First-principles data

Ga7AlP6Sb2 (Pm), (001) biaxial strain, ε = -3%
functional: GFN1-xTB (tight binding)
E(ε) − E(0): 15.95 meV per atom
mean biaxial stress (tension positive): -3.713 GPa

InVC2 (R3m), (11-20) biaxial strain, ε = +4.5%
functional: PBE
E(ε) − E(0): 38.60 meV per atom
mean biaxial stress (tension positive): 9.392 GPa

4H-ZnS (P63mc), +1.5% biaxial strain in the (0001) plane
functional: PET-MAD-S 1.6 (machine-learned potential)
E(ε) − E(0): 4.114 meV per atom
mean biaxial stress (tension positive): 2.205 GPa

CaPtCdSn (Amm2), (010) biaxial strain, ε = +3%
functional: MACE-MPA-0 (machine-learned potential)
E(ε) − E(0): 8.243 meV per atom
mean biaxial stress (tension positive): 1.801 GPa

KLaTi2O6 (P4/mmm), -3% uniaxial strain along [100]
functional: LDA
E(ε) − E(0): 11.14 meV per atom
stress along the uniaxial loading direction (positive for tension): -10.33 GPa

MgRuSn4 (I4/mcm), +2.4% biaxial (001) strain at constant perpendicular cell length
functional: PET-OMat-S (machine-learned potential)
E(ε) − E(0): 13.44 meV per atom
mean biaxial stress (tension positive): 3.797 GPa

cubic SrNbO3, uniaxial strain ε = -0.5% along [110]
functional: PBE
E(ε) − E(0): 0.192 meV per atom
stress along the uniaxial loading direction (positive for tension): -0.878 GPa

PtAsF, sheet, +3% uniaxial strain in its plane, at right angles to a shortest lattice vector
functional: LDA
E(ε) − E(0): 3.934 meV per atom
in-plane uniaxial stress (+ tensile, − compressive): 1.287 N/m

Ga3AlAs3Sb (Cm), [010], [100] shear strain component = +5.4%
functional: PBEsol
E(ε) − E(0): 6.769 meV per atom
τ: 1.657 GPa

hcp Pd, [1-100], [0001] shear strain component = +4.5%
functional: MEAM (force field)
E(ε) − E(0): 3.721 meV per atom
τ: 1.784 GPa

rhombohedral LaAlO3 (R-3c), uniaxial strain ε = +0.8% along [1-100]
functional: LDA
E(ε) − E(0): 0.421 meV per atom
stress along the uniaxial loading direction (positive for tension): 2.195 GPa

Na2Nb3S6 (R32), +2% uniaxial strain along [0001], other dimensions held
functional: PET-MAD-S 1.6 (machine-learned potential)
E(ε) − E(0): 2.344 meV per atom
stress along the uniaxial loading direction (positive for tension): 1.858 GPa

ZrSnS2Se2, 2D sheet, biaxially strained in plane by -1%
functional: r2SCAN
E(ε) − E(0): 2.200 meV per atom
avg. in-plane σ2D (tension > 0): -0.869 N/m

Hf2ZrTiS8 (P2/m), (001) biaxial strain, ε = -2%
functional: SevenNet-0+D3(BJ) (machine-learned potential)
E(ε) − E(0): 8.231 meV per atom
mean biaxial stress (tension positive): -3.209 GPa

orthorhombic tridymite (SiO2) (C2221), +1.6% strain along [100], no Poisson relaxation
functional: BKS (force field)
E(ε) − E(0): 0.742 meV per atom
stress along the uniaxial loading direction (positive for tension): 1.035 GPa

LiInO2 (I41/amd), (001) biaxial strain, ε = +3%
functional: PBEsol
E(ε) − E(0): 12.05 meV per atom
mean biaxial stress (tension positive): 5.830 GPa

Hg3STe2 (P3m1), uniaxial strain ε = -0.75% along [0001]
functional: LDA
E(ε) − E(0): 0.338 meV per atom
stress along the uniaxial loading direction (positive for tension): -0.446 GPa

alpha-cristobalite GeO2 (P41212), +1.6% biaxial strain in the (110) plane, other dimensions held
functional: PBE+D3(BJ)
E(ε) − E(0): 1.106 meV per atom
mean biaxial stress (tension positive): 0.773 GPa

ordered Sn0.75Ge0.25O2 (Immm), (100) biaxial strain, ε = +1%
functional: SevenNet-l3i5+D3(BJ) (machine-learned potential)
E(ε) − E(0): 2.037 meV per atom
mean biaxial stress (tension positive): 2.735 GPa

In2GaAlN4 (Pm), [001], [010] shear strain component = +3.6%
functional: GFN1-xTB (tight binding)
E(ε) − E(0): 2.265 meV per atom
τ: 1.371 GPa

ordered In0.5Al0.5Sb (R3m), [11-20], [0001] shear strain component = +6.75%
functional: LAK
E(ε) − E(0): 12.02 meV per atom
τ: 1.647 GPa

Ge5Si3 (Pmm2), -0.75% uniaxial strain along [100]
functional: r2SCAN
E(ε) − E(0): 0.624 meV per atom
stress along the uniaxial loading direction (positive for tension): -1.183 GPa

Y3Sc4GaN8 (Pmmm), -1% uniaxial strain along [100]
functional: PET-MAD-S 1.6 (machine-learned potential)
E(ε) − E(0): 1.235 meV per atom
stress along the uniaxial loading direction (positive for tension): -3.207 GPa

h-BN (P63/mmc), -3% biaxial strain in the (0001) plane
functional: LDA
E(ε) − E(0): 62.92 meV per atom
mean biaxial stress (tension positive): -40.61 GPa

ordered Hg0.8Zn0.2Te (I-4m2), (110) biaxial strain, ε = +1.5%
functional: PBE
E(ε) − E(0): 1.723 meV per atom
mean biaxial stress (tension positive): 0.536 GPa

In2AlP2Sb (Imm2), +2% strain along [001], no Poisson relaxation
functional: PET-MAD-S 1.6+D3(BJ) (machine-learned potential)
E(ε) − E(0): 2.751 meV per atom
stress along the uniaxial loading direction (positive for tension): 1.685 GPa

Ba2LaSbO6 (R-3), [1-100], [11-20] shear strain component = +2.25%
functional: PET-OMAD-S (machine-learned potential)
E(ε) − E(0): 1.114 meV per atom
τ: 0.966 GPa

ScGa2AlO6 (R3), (0001) biaxial strain, ε = -1.5%
functional: LDA
E(ε) − E(0): 6.642 meV per atom
mean biaxial stress (tension positive): -7.497 GPa

ordered Mg0.625Zn0.375O (R3m), -2.25% biaxial (0001) strain at constant perpendicular cell length
functional: rigid-ion Morse (force field)
E(ε) − E(0): 13.50 meV per atom
mean biaxial stress (tension positive): -10.86 GPa

ordered In0.75Ga0.25Te (I422), -2.4% strain along [001], no Poisson relaxation
functional: MACE-MPA-0 (machine-learned potential)
E(ε) − E(0): 3.520 meV per atom
stress along the uniaxial loading direction (positive for tension): -1.478 GPa

ZrO2 (P42/nmc), (001) biaxial strain, ε = +3.6%
functional: PBE
E(ε) − E(0): 44.97 meV per atom
mean biaxial stress (tension positive): 16.77 GPa

Zr3N (R-3c), -2.25% biaxial (0001) strain at constant perpendicular cell length
functional: PET-OMAD-S (machine-learned potential)
E(ε) − E(0): 16.90 meV per atom
mean biaxial stress (tension positive): -7.276 GPa